DFT results

## Co2 Fe1 Mn8 Pt1 (No. 6)
DFT (PBEsol) results
remark: doubtful
average bond length from Mn to its 12 closest atoms: 2.501 Å

## MnFePtNi3 (Pmmm), 1 + 1 superlattice
DFT (PBEsol) results
average bond length from Mn to its 12 closest atoms: 2.535 Å